1. H-capped germanium (100)-(2×1) surface, one H on each atom of the dimers, reaction Ge-H* + MoF6 → Ge-F* + MoHF5, supercell area of 1.28 nm²: r2SCAN+rVV10 Ge-F distance at the transition state (a bond that the reaction forms) 2.17 Å, Mo-H distance at the transition state (a bond that the reaction forms) 1.80 Å, Ge-H distance at the transition state (a bond that the reaction breaks) 1.71 Å, Mo-F distance at the transition state (a bond that the reaction breaks) 2.05 Å, lower bound on the transition state's imaginary frequency 109 cm-1, zero-point correction to the transition-state energy (relative to the separated reactants) 0.03 eV